DFT results

We ran HLE17 on CaV4O10 (Pmm2) (FM ordering) and found that its magnetic moment per atom is 0.13 μB/atom.

We ran DFT (LDA) on osmium(IV) chloride (Cmmm) and found that its magnetic moment per atom is 0.00 μB/atom.

When Mn5Ir (P4/mmm) is calculated with DFT (LDA) (remark: doubtful), the magnetic moment per atom is 0.35 μB/atom.

We ran hybrid DFT (HSE06) on Pt4NiCu3 (P4/mmm) (under uniaxial strain of -1.5% in the [100] direction) and found that its magnetic moment per atom is 0.20 μB/atom.

When CrFe2Co (I-4m2) is calculated with optB86b-vdW, the magnetic moment per atom is 0.17 μB/atom.

We ran PBEsol+SOC on C15 ScCo2 and found that its magnetic moment per atom is 0.39 μB/atom.

When Co5Pd (P-3m1) is calculated with HISS, the magnetic moment per atom is 1.66 μB/atom.

When TiTa2VS8 (P2/m) is calculated with vdW-DF2, the magnetic moment per atom is 0.13 μB/atom.

We ran hybrid DFT (HSE06) on V2FeIr9 (P4/mmm) (remark: not the ground state) and found that its magnetic moment per atom is 0.37 μB/atom.

When V2AgTe4 (P3m1) is calculated with rev-vdW-DF2, the magnetic moment per atom is 0.08 μB/atom.

We ran rev-vdW-DF2 on TiCo (Pm-3m) ((110) plane strained biaxially by +1%) and found that its magnetic moment per atom is 0.33 μB/atom.

We ran DFT-PBEsol on NpNi2Si2 (I4/mmm) and found that its magnetic moment per atom is 0.00 μB/atom.